Crystal; Space group; System; Method; Remark; Result; lab value
Ca2RhSb2; No. 12; Sb-121 Moessbauer spectrometry; r2SCAN+rVV10; -; average isomer shift relative to InSb 1.07 mm/s; -
kyawthuite (BiSbO4); C2/c; -; r²SCAN; -; "m_e* (⊥ ab) 0.50 mₑ; a-axis electron effective mass 0.59 mₑ; electron effective mass along [010] 0.71 mₑ"; -
Y2Ru5Zn5; No. 47; -; r²SCAN; -; "yttrium 4d occupation number per atom 2.2; normalized first moment of the occupied Y 4d projected density of states about E_F -2.47 eV; ruthenium 4d occupation number per atom 7.6; normalized first moment of the occupied Ru 4d projected density of states about E_F -2.38 eV; zinc 3d occupation number per atom 9.9; normalized first moment of the occupied Zn 3d projected density of states about E_F -7.45 eV"; -
La2Pd4AuSb3; No. 115; -; r²SCAN; -; average interband ε₂ between 800 and 2500 nm 28; -
Sr4Pd2Ag3; No. 12; -; r²SCAN; -; "spectral width of the hyperbolic regime 0.00 eV; average interband ε₂ between 800 and 2500 nm 32"; -
NdTe; Fm-3m; -; r2SCAN+rVV10; metallic, and in good metals electrons carry most of the heat; "Pugh's ductility index (B/G) 2.66; speed of longitudinal sound waves 3.71 km s⁻¹; v_t 1.86 km s⁻¹; average acoustic velocity 2.08 km s⁻¹; θ_D 196 K; amorphous limit of the lattice thermal conductivity 0.41 W m⁻¹ K⁻¹"; -
AcAgMgTe3; No. 11; -; r2SCAN+rVV10; -; ΔH_f -1.15 eV atom⁻¹; -
Cu4Sn7S16; No. 160; -; r²SCAN; -; "hull distance 13 meV/atom; cohesion energy 3.63 eV atom⁻¹; crystal density 4.64 g/cc; formation energy E_f calculated with spin–orbit coupling (SOC) -0.452 eV atom⁻¹"; Cu4Sn7S16 (trigonal, R-3m): density 4.697 g/cm³ (single crystal, calculated from X-ray cell)